(010)-oriented Sr2DyRuO6 surface [P2_1/c, No. 14], terminated by O over O and Sr; DFT-r2SCAN (remark: 4f levels left out); filled surface states above valence top: 0.24 eV; tensile surface stress averaged over directions: 0.4 N/m
Ca2Bi2O5 [P-1], (010) surface, ending in CaBi over BiO; DFT-r2SCAN; filled surface states above valence top: 0.64 eV; tensile surface stress averaged over directions: 0.5 N/m
(110)-oriented BaCoF5 surface [P2_12_12_1, No. 19], terminated by a half-occupied layer of F over F, F, 2 F and BaCoF2; r2SCAN+U; filled surface states above valence top: 0.39 eV; empty surface states below conduction bottom: 0.17 eV; tensile surface stress averaged over directions: 0.3 N/m
(110)-oriented zircon-type HfSiO4 surface, terminated by 2 O over HfSi; DFT-r2SCAN; filled surface states above valence top: 0.35 eV; empty surface states below conduction bottom: 0.40 eV; tensile surface stress averaged over directions: 3.3 N/m
(110)-oriented SiO2 surface [C222_1, No. 20], terminated by O over Si; DFT-r2SCAN; filled surface states above valence top: 2.81 eV; empty surface states below conduction bottom: 1.15 eV; tensile surface stress averaged over directions: 0.6 N/m
Bi4Ge3O12 [I-43d], (100) surface, ending in half a plane of Bi over O (out of GeO4), half a plane of O, half a plane of Ge, 2 O, half a plane of O, 2 Bi, GeO3 (out of GeO4), half a plane of Bi and 2 O; DFT-r2SCAN; filled surface states above valence top: 0.35 eV; empty surface states below conduction bottom: 0.80 eV; tensile surface stress averaged over directions: -0.1 N/m
TiSi2O6 [C2/c], (11-1) surface, ending in O over Si; DFT-r2SCAN; filled surface states above valence top: 0.42 eV; tensile surface stress averaged over directions: -0.3 N/m
Ca3MoO6 [R-3], (21-34) surface, ending in Ca over CaO3; DFT-r2SCAN; filled surface states above valence top: 1.03 eV; tensile surface stress averaged over directions: 0.1 N/m
(001)-oriented Al3O3N surface [Pnma, No. 62], terminated by a half-occupied layer of Al2O4 over Al; DFT-r2SCAN; filled surface states above valence top: 0.20 eV; empty surface states below conduction bottom: 0.46 eV; tensile surface stress averaged over directions: -0.5 N/m
In2Se5 [I4/m], (100) surface, ending in 2 Se over In2Se; r2SCAN+rVV10; filled surface states above valence top: 0.13 eV; tensile surface stress averaged over directions: 0.1 N/m
(100)-oriented ZrNF surface [P2_1/c, No. 14], terminated by F over Zr; DFT-r2SCAN; filled surface states above valence top: 0.18 eV; tensile surface stress averaged over directions: 1.1 N/m
(11-20)-oriented Ca3CoIrO6 surface [R-3c, No. 167], terminated by 2 Ca over 2 O; DFT-r2SCAN; filled surface states above valence top: 0.11 eV; tensile surface stress averaged over directions: 0.9 N/m